Calculated properties

Task: estimate the DFT (PBEsol) result for SrRuPF (space group P4/nmm, no. 129).
Answer: softest optical mode frequency at q = 0 (negative if unstable) 72.00 cm⁻¹

Task: estimate the HSE06 hybrid DFT result for CaCoNi₂Ga₄ (11-20) (space group R-3m, no. 166) (d_slab = 6.0 Å).
Answer: WF 4.17 eV

Task: estimate the HISS result for Ti₄CuBi₂ (101) (space group I4/mcm, no. 140) (d_slab = 8.7 Å).
Answer: DOS within ~0.2 eV of EF 0.476 states/eV per atom

Q: What does r2SCAN meta-GGA give for a neutral Cu vacancy in IrCuZn6 (space group Pmm2) (32-atom cell)?
A: The average outward displacement of the defect's nearest neighbors is -0.013 Å and the displacement d_max of the most displaced host atom is 0.105 Å.

Task: estimate the r2SCAN meta-GGA result for MgIrRhAl (110) (space group F-43m, no. 216) (d_slab = 10.7 Å).
Answer: surface energy γ 2.13 J m-2

Task: estimate the DFT-LDA result for an atomically thin sheet of YBr₃ (space group R-3, no. 148) (layer number N = 1).
Answer: ionization potential (IP) 7.62 eV

Task: estimate the DFT (PBEsol) result for a (100) thin film of Sc₄FeCo₃ (film thickness ~9 Å, {110}-oriented with respect to the parent cubic axes) (remark: doubtful).
Answer: net magnetic moment μ 0.18 μ_B/atom

Task: estimate the PET-OMAD-S (machine-learned potential) result for the point defect V(Sc)× (site 2 of 3) in Sc₅ZrSb₆ (space group C2/m, no. 12) (48-atom supercell, referenced to the pure elements).
Answer: E_f 3.00 eV

Task: estimate the DFT (PBEsol) result for the point defect Br(O) in C-type Sc₂O₃ (1 in every 24 substituted).
Answer: total magnetic moment per cell 1 μ_B and largest local magnetic moment (spin contribution) 0.141 μ_B

Task: estimate the r2SCAN+SOC result for AuCu2InSn4 (space group P-3m1) (remark: doubtful: it includes the strain energy of another functional's geometry).
Answer: E_form 0.00 eV/atom

Task: estimate the DFT (PBEsol) result for a (001) thin film of Ta₁₀Nb (approximately 7 Å thick, {510} in cubic notation, with vanadium replacing the outermost tantalum).
Answer: WF 3.84 eV

Task: estimate the DFT (PBEsol) result for Br substituting for Te (site 4 of 6) in Cd6HgSeTe6 (space group R3m) (1 in 18).
Answer: ΔE_sub 0.00 eV